{"formula": "bare Cu(111)", "case": "N atom (in C2H6N; bonded to 2 C, and to 2 Cu of the surface) of the adsorbed product of the step Ta(NMe2)5 → Ta(NMe2)4* + NMe2*, coverage 1.14 per nm²", "xc": "r2SCAN+rVV10", "remark": "the product may have lower forms", "minimum N–C bond length [Å]": 1.45, "d_max(N–C) [Å]": 1.46, "minimum N–Cu bond distance to the substrate [Å]": 2.03, "maximum bond length r_max(N–Cu_surf) [Å]": 2.05, "vertical position with respect to the top non-H surface atom prior to adsorption [Å]": 1.8}